Simulation summary

At the r2SCAN meta-GGA level, Co at the coincidence boundary between Ir (111) and TiN (001) (one solute per 1.02 nm² of interface, lattice-matched at 16:11 surface cells with a 4.3° twist, mismatch strain of 3.6% and 0.3% taken up by TiN) (remark: not checked against measurements; an idealized interface, with no sites tried inside the TiN) shows an E_seg^FS, solute from a bulk substitutional site in Ir to the TiN fracture surface (negative = binding) of 2.39 eV.